Computed values

| compound | symmetry | case | method | remark | A$_{iso}$(⁵¹V) [MHz] | A$_{dip}$(⁵¹V) (A$_∥$ = A$_{iso}$ + 2A_dip) [MHz] |
|---|---|---|---|---|---|---|
| diamond-cubic Ge | Fd-3m | vanadium (V, which isn't a vacancy) on Ge's site, at the measured lattice, charge -1, spin 1, about Td symmetry, nucleus: V with 4 Ge at 2.46 to 2.47 Å, part of the defect and with the most spin | r2SCAN on HSE06 geometries | transition-metal guests' couplings missed their lab check; the orbital term is left out, and may be large | 46.7 | 0.00 |